DFT results

Task: estimate the r²SCAN+rVV10 result for the reaction O-Ti(C5H5)(NMe2)2* + NH3 → O-Ti(C5H5)(NH2)(NMe2)* + HNMe2 (co-reactant's ligand exchange; following O-H* + TiCp(NMe2)3 → O-Ti(C5H5)(NMe2)2* + HNMe2; the grafted Ti is bonded to one O of the surface) on (101) face of α-cristobalite (SiO2) bearing 4.9 single silanols (≡Si–OH) per square nanometre (computational cell spanning 1.63 nm^2).
Answer: final length of the Ti-N bond formed in the reaction 1.97 Å and final length of the H-O bond formed in the reaction 1.01 Å